Simulation summary

We ran r2SCAN meta-GGA on KBa₅Bi₆O₁₈ in P3, no. 143 and found that its E_f is -1.88 eV per atom.